DFT results

LiBiTi2O6 (Pmm2, #25) by HSE06 => computed Eg (direct) 4.774 eV